First-principles data

crystal, case, functional, remark, "F 1s BE (vs. E_vac of the adsorbate-free surface, one-point calibration to experiment) [eV]"
a-HfO2 functionalized with OH at 6.7 groups/nm², "F atom (bonded to C) of intact adsorbed CH2F2, at a coverage of 0.84/nm²", HSE06 ΔSCF on r2SCAN+rVV10 geometries, "its lab check passed, but had no case like this; one small patch, and a learned potential made the glass", 692.62
"Si(100)(2×1) with 0.5 ML NH2 and 0.5 ML H paired on each dimer, with NH2 confined to one side of the row", "F atom (bonded to B; one of 3 alike) of intact adsorbed BF3, at a coverage of 0.85/nm²", HSE06 ΔSCF on r2SCAN+rVV10 geometries, "its lab check passed, but had no case like this", 690.02